Calculated properties

* PdAu3Cu2In3 in P-62m, neutral Au-on-In antisite, 27-atom cell, from the pure elements: HSE (remark: doubtful: it includes the strain energy of another functional's geometry) energy of formation 0.10 eV
* V2WTa2C5 in R3m, neutral vacant C site (Va_{C}) (site 3 of 5), 40-atom supercell, referenced to the pure elements: r²SCAN (remark: doubtful: the cells may differ in a second way, such as a distortion that only some of them made, so their differences needn't come from the stated change) energy of formation 0.24 eV
* Sc2ZrGaN in P4/mmm, neutral vacant Ga site (Va_{Ga}), 40-atom supercell, referenced to the pure elements: GGA-PBEsol energy of formation 4.00 eV
* LaPtCu4 in F-43m, neutral Cu vacancy, 24-atom cell, from the pure elements: HSE (remark: doubtful: it includes the strain energy of another functional's geometry) energy of formation 0.56 eV
* Ba3Mn2WO9 in P-3m1, neutral Li interstitial defect (Li_{i}), 30-atom supercell, referenced to the pure elements: BEEF-vdW (remark: doubtful: it includes the strain energy of another functional's geometry) energy of formation 0.80 eV
* Y3MoC3 in Cmcm, neutral Mo on the Y site (Mo_{Y}) (site 1 of 2), 28-atom supercell, referenced to the pure elements: GGA-PBEsol energy of formation 1.13 eV
* CaMg2Rh in Pnma, neutral vacant Ca site (Va_{Ca}), 32-atom supercell, referenced to the pure elements: AM05 (remark: doubtful: it includes the strain energy of another functional's geometry) energy of formation 2.30 eV
* ScPt5P in P4/mmm, neutral vacant P site (Va_{P}), 28-atom supercell, referenced to the pure elements: r²SCAN-L (remark: doubtful: it includes the strain energy of another functional's geometry) energy of formation 2.17 eV
* ZrTiSi2Se2 in P4mm, neutral Se interstitial, 48-atom cell, from the pure elements: r²SCAN+D3(BJ)-ATM (remark: doubtful) energy of formation 5.28 eV
* La6P5S in C2/m, neutral vacant La site (Va_{La}) (site 2 of 2), 36-atom supercell, referenced to the pure elements: GGA-PBEsol energy of formation 5.89 eV
* La2RhNiB2N2 in P-4m2, neutral vacant N site (Va_{N}), 32-atom supercell, referenced to the pure elements: MACE-MPA-0 (machine-learned potential) energy of formation 3.16 eV
* Nb6RhNi in Pm-3, neutral Ni on the Rh site (Ni_{Rh}), 32-atom supercell, referenced to the pure elements: PET-OMat-S (machine-learned potential) energy of formation 0.83 eV